Simulation summary

1. Li<sub>3</sub>NpO<sub>4</sub> (space group Fmmm, orthorhombic): DFT-PBEsol a 6.277 angstrom, lattice constant b 8.236 angstrom, c-axis length 12.76 angstrom, theoretical density 6.480 g cm⁻³, ⟨d<sub>NN</sub>⟩ 2.040 angstrom
2. SrNa<sub>2</sub>S<sub>2</sub> (space group I4/mmm, tetragonal): DFT-HSE06 calculated VBM–CBM gap 3.28 eV
3. KCN<sub>5</sub>O<sub>2</sub> (space group Cc, monoclinic): DFT-HSE06 calculated direct band gap 4.332 eV
4. MnNi<sub>5</sub>Fe<sub>2</sub> (space group I4/mmm, tetragonal), under biaxial strain of -3% in the (001) plane: DFT-r2SCAN electronic density of states near the Fermi level (within about 0.2 eV) 0.487 states/eV per atom, electron spin polarization in an energy window around E<sub>F</sub> -49.05 %, maximum local spin moment 3.486 μ_B
5. tetradymite-type Sb<sub>2</sub>SeTe<sub>2</sub> (space group R-3m, rhombohedral), under biaxial strain of -2% in the (11-20) plane: rev-vdW-DF2 strain energy per atom 6.045 meV/atom, average in-plane stress (σ<sub>xx</sub> + σ<sub>yy</sub>)/2 (tensile > 0) -1.628 GPa
6. Mo<sub>2</sub>Ag<sub>2</sub>NiAl<sub>3</sub> (space group P4mm, tetragonal): DFT-PBEsol speed of sound (shear waves, polycrystal) 2.851 km/s, elastic Debye temperature θ<sub>D</sub> 387.8 K
7. Li<sub>2</sub>SrNb<sub>2</sub>O<sub>7</sub> (space group I4/mmm, tetragonal), (001)-plane biaxial strain: +1%, cell clamped out of plane: GW (G0W0 from PBE) calculated direct band gap 3.443 eV
8. Hf<sub>3</sub>Pt (space group Pm-3n, cubic): DFT-PBEsol electronic density of states near the Fermi level (within about 0.2 eV) 1.087 states/eV per atom
9. Sr3Fe2O4Br2 (space group I4/mmm): DFT-HSE06 (remark: doubtful: the run may have ended in a false, metastable or unconverged electronic or spin state) calculated VBM–CBM gap 0.00 eV
10. CeLi2In (space group P4/mmm), P4/mmm order with 33% unlike pairs: PET-OMat-S (machine-learned potential) average volume per atom 22.3 Å3/atom
11. CsTlHg<sub>2</sub>Sb<sub>2</sub> (space group P-3m1, trigonal): MACE-MPA-0+D3(BJ) (machine-learned potential) E<sub>f</sub> -0.16 eV atom⁻¹
12. Li<sub>2</sub>SnBr<sub>6</sub> (space group P-31m, trigonal): MACE-MPA-0+D3(BJ) (machine-learned potential) elastic stiffness coefficient c<sub>44</sub> 4.19 GPa, VRH Poisson's ratio 0.265
13. CsTlZn<sub>2</sub>P<sub>2</sub> (space group P-3m1, trigonal): DFT (LDA) (remark: without LO-TO splitting) top zone-centre optical mode 345 cm^-1
14. SrOsF<sub>6</sub> (space group R-3, rhombohedral): SevenNet-l3i5 (machine-learned potential) (remark: doubtful: the cell is unstable against strain in DFT) elastic stiffness coefficient c<sub>11</sub> 65.34 GPa, elastic stiffness coefficient c<sub>12</sub> 42.32 GPa, elastic stiffness coefficient c<sub>13</sub> 29.23 GPa, elastic stiffness coefficient c<sub>33</sub> 93.77 GPa, elastic stiffness coefficient c<sub>44</sub> 10.17 GPa
15. InAsS<sub>3</sub>Se (space group P1, triclinic): DFT-HSE06 elastic Debye temperature θ<sub>D</sub> 183.1 K
16. Ti<sub>2</sub>TaNbNi<sub>2</sub>Ge<sub>10</sub> (space group I4/mmm, tetragonal): DFT-r2SCAN electronic density of states near the Fermi level (within about 0.4 eV) 0.446 states/eV per atom
17. Li<sub>2</sub>MgCdN<sub>2</sub> (space group R3m, rhombohedral): PET-OMat-S (machine-learned potential) bulk modulus 93 GPa
18. Y<sub>4</sub>Ag<sub>3</sub>Zn (space group P4/mmm, tetragonal), under biaxial strain of +1% in the (001) plane: DFT-r2SCAN average volume per atom 23.7 Å3/atom
19. Ti5Mo4Ni (space group P4/mmm): MACE-MPA-0 (machine-learned potential) elastic stiffness coefficient c<sub>44</sub> 8.13 GPa, VRH Poisson's ratio 0.432, isotropic aggregate V<sub>P</sub> 4.601 km/s, speed of sound (shear waves, polycrystal) 1.593 km/s, elastic Debye temperature θ<sub>D</sub> 216.3 K
20. CdCuZn<sub>2</sub>O<sub>4</sub> (space group P2/m, monoclinic): SOGGA electronic density of states near the Fermi level (within about 0.2 eV) 0.456 states/eV per atom
21. KNiCl<sub>3</sub> (space group Pm-3m, cubic): DFT-PBEsol (remark: not the ground state; doubtful) lowest optical phonon frequency at Γ (imaginary shown as negative) 90.45 cm^-1
22. KAg<sub>3</sub>ZrSe<sub>2</sub>S<sub>2</sub> (space group Cmm2, orthorhombic), under biaxial strain of +3% in the (001) plane: AM05 electron band mass 0.32 m₀
23. BaMgTe<sub>2</sub> (space group P4/mmm, tetragonal): TASK hole conductivity effective mass (directional harmonic mean) 0.391 m₀
24. ZrNbGe (space group I4/mmm, tetragonal): MACE-MPA-0 (machine-learned potential) Voigt–Reuss–Hill shear modulus 73.07 GPa, E<sub>Hill</sub> 188.7 GPa, elastic stiffness coefficient c<sub>11</sub> 196.2 GPa, elastic stiffness coefficient c<sub>12</sub> 153.3 GPa, elastic stiffness coefficient c<sub>13</sub> 93.14 GPa, elastic stiffness coefficient c<sub>33</sub> 287.9 GPa